Simulation summary

1. Ru_Ni at the Σ5(310)[001] STGB in NiAl (CsCl structure), number of solute atoms per unit GB area = 1.29 nm⁻²: RPBE (remark: not checked against measurements) segregation energy from the same sort of site in bulk NiAl (negative if bound) (most stable site) -0.30 eV